Within DFT-r2SCAN, Ba4BiSb (I4mm) (-1% biaxial strain in the (001) plane) is found to have an energy relative to the unstrained cell of 1.468 meV/atom and a mean in-plane stress, positive in tension of -0.462 GPa. Ta3Nb2C5 (C2/m) (+2% uniaxial strain along [010], other dimensions held) was studied in PET-OMAD-S (machine-learned potential), where its energy relative to the unstrained cell equals 6.163 meV/atom and its uniaxial stress, positive in tension equals 8.968 GPa. WMo3Se4Te4 (Imm2) (+2.25% biaxial strain in the (010) plane, other dimensions held) was studied in rVV10 (remark: doubtful), where its energy relative to the unstrained cell equals 12.11 meV/atom. Within PET-OMat-S (machine-learned potential), Cs2CdSe2O6 (R-3m) (-0.75% biaxial strain in the (10-10) plane) is found to have an energy relative to the unstrained cell of 0.420 meV/atom and a mean in-plane stress, positive in tension of -0.454 GPa. Sn4CuAu3 (P-3m1) (+2% biaxial strain in the (0001) plane, other dimensions held) was studied in PET-OMat-S (machine-learned potential), where its energy relative to the unstrained cell equals 8.570 meV/atom and its mean in-plane stress, positive in tension equals 2.867 GPa. Y2TaNbO8 (C2) (+1.5% uniaxial strain along [010]) was studied in MACE-MPA-0 (machine-learned potential), where its energy relative to the unstrained cell equals 1.420 meV/atom and its uniaxial stress, positive in tension equals 2.348 GPa. B2 NiMn (Pm-3m) (-2% biaxial strain in the (001) plane) was studied in PET-OMat-S (machine-learned potential), where its energy relative to the unstrained cell equals 1.775 meV/atom and its mean in-plane stress, positive in tension equals -1.045 GPa. Sc2InGaSe6 (R3) (-1% biaxial strain in the (0001) plane) was studied in SevenNet-0 (machine-learned potential), where its energy relative to the unstrained cell equals 1.334 meV/atom and its mean in-plane stress, positive in tension equals -0.881 GPa. Si3C2Ge (Cm) (+1.5% biaxial strain in the (001) plane, other dimensions held) was studied in PET-MAD-S 1.6 (machine-learned potential), where its energy relative to the unstrained cell equals 6.282 meV/atom and its mean in-plane stress, positive in tension equals 4.847 GPa. Within DFT-PBEsol, Al2AsSb (R3m) (+2% uniaxial strain along [11-20], other dimensions held) is found to have an energy relative to the unstrained cell of 3.370 meV/atom and a uniaxial stress, positive in tension of 2.088 GPa. Within PET-OMat-S+D3(BJ) (machine-learned potential), ScInN2 (R-3m) (+1.5% biaxial strain in the (0001) plane, other dimensions held) is found to have an energy relative to the unstrained cell of 7.326 meV/atom and a mean in-plane stress, positive in tension of 6.453 GPa. CsHgBr3 (Pm-3m) (-3% uniaxial strain along [111]) was studied in LAK, where its energy relative to the unstrained cell equals 2.478 meV/atom and its uniaxial stress, positive in tension equals -0.706 GPa. CdHgIn2Al2O8 (Pm) (-0.8% biaxial strain in the (001) plane) was studied in AM05, where its energy relative to the unstrained cell equals 1.091 meV/atom and its mean in-plane stress, positive in tension equals -1.767 GPa. wurtzite AlSb (P63mc) (+1.5% biaxial strain in the (0001) plane, other dimensions held) was studied in MACE-MPA-0+D3(BJ) (machine-learned potential), where its energy relative to the unstrained cell equals 5.473 meV/atom and its mean in-plane stress, positive in tension equals 1.941 GPa. Within MACE-MPA-0 (machine-learned potential), TiPtSi (Pnma) (-1.2% biaxial strain in the (100) plane) is found to have an energy relative to the unstrained cell of 4.502 meV/atom and a mean in-plane stress, positive in tension of -4.020 GPa. WMoO6 (Pmm2) (+1.5% uniaxial strain along [001], other dimensions held) was studied in DFT-PBEsol, where its energy relative to the unstrained cell equals 1.008 meV/atom and its uniaxial stress, positive in tension equals 2.173 GPa. Within DFT (LDA), indium(II) sulfide (P-6m2) (+3% biaxial strain in the (0001) plane, other dimensions held) is found to have an energy relative to the unstrained cell of 15.19 meV/atom and a mean in-plane stress, positive in tension of 3.036 GPa. Within DFT-PBEsol, Pb4SnS2Te3 (C2/m) (+1% biaxial strain in the (001) plane, other dimensions held) is found to have an energy relative to the unstrained cell of 2.135 meV/atom and a mean in-plane stress, positive in tension of 1.154 GPa. hafnium zirconate (Cmmm) (+1% uniaxial strain along [001]) was studied in DFT-PBE, where its energy relative to the unstrained cell equals 1.355 meV/atom and its uniaxial stress, positive in tension equals 3.496 GPa. CaZnFe4O8 (R3m) (-4.5% uniaxial strain along [1-100]) was studied in rigid-ion Morse (force field), where its energy relative to the unstrained cell equals 12.62 meV/atom and its uniaxial stress, positive in tension equals -7.747 GPa. Ga2AlP3 (P3m1) (+2% uniaxial strain along [0001]) was studied in PET-OMAD-S (machine-learned potential), where its energy relative to the unstrained cell equals 3.413 meV/atom and its uniaxial stress, positive in tension equals 2.740 GPa. HfZrCSe (R3m) (+1.2% biaxial strain in the (0001) plane) was studied in DFT-PBE (remark: doubtful: it includes the strain energy of another functional's geometry), where its energy relative to the unstrained cell equals -4.106 meV/atom. V3Hf2Ta3C8 (Pm) (+3% biaxial strain in the (100) plane, other dimensions held) was studied in PET-OMAD-S (machine-learned potential), where its energy relative to the unstrained cell equals 37.44 meV/atom and its mean in-plane stress, positive in tension equals 17.73 GPa. CaF2-type cobalt disilicide (+1.5% biaxial strain in the (001) plane) was studied in PET-OMAD-S (machine-learned potential), where its energy relative to the unstrained cell equals 4.981 meV/atom and its mean in-plane stress, positive in tension equals 4.206 GPa. Within DFT-r2SCAN, PbCdSeTe (R3m) (+1.6% uniaxial strain along [0001]) is found to have an energy relative to the unstrained cell of 1.068 meV/atom and a uniaxial stress, positive in tension of 0.741 GPa. Zn3SO2 (Cmc21) (+1.5% biaxial strain in the (001) plane) was studied in PET-OMat-S (machine-learned potential), where its energy relative to the unstrained cell equals 3.713 meV/atom and its mean in-plane stress, positive in tension equals 2.625 GPa. PbGe (F-43m) (-0.8% uniaxial strain along [111]) was studied in PET-OMAD-S (machine-learned potential), where its energy relative to the unstrained cell equals 0.331 meV/atom and its uniaxial stress, positive in tension equals -0.394 GPa. CuAu-ordered Ga2AsP (-4.5% biaxial strain in the (001) plane) was studied in GFN1-xTB (tight binding), where its energy relative to the unstrained cell equals 32.22 meV/atom and its mean in-plane stress, positive in tension equals -5.250 GPa. A 2D slab of Ti2SSe3 (-0.75% uniaxial strain in its plane, at right angles to a shortest lattice vector) was studied in DFT (LDA), where its energy relative to the unstrained cell equals 0.628 meV/atom and its uniaxial stress, positive in tension equals -0.500 N/m. Within PET-OMat-S (machine-learned potential), GeSiO4 (I-4) (+2.4% biaxial strain in the (110) plane, other dimensions held) is found to have an energy relative to the unstrained cell of 4.698 meV/atom and a mean in-plane stress, positive in tension of 1.879 GPa. Cd2Hg2STe3 (Pm) (+2.4% biaxial strain in the (100) plane) was studied in PW91, where its energy relative to the unstrained cell equals 4.137 meV/atom and its mean in-plane stress, positive in tension equals 0.800 GPa. Within GFN1-xTB (tight binding), Co2Ni3Si10 (I4/mmm) (-2.25% biaxial strain in the (001) plane) is found to have an energy relative to the unstrained cell of 3.453 meV/atom and a mean in-plane stress, positive in tension of -0.967 GPa.